DFT results

- gas-phase dissociation SiF3(OEt) → SiF2(OEt) + F: B2GP-PLYP-D3(BJ)//ωB97X-D3(BJ) (remark: not checked against measurements) bond dissociation energy (BDE) at 0 K 6.98 eV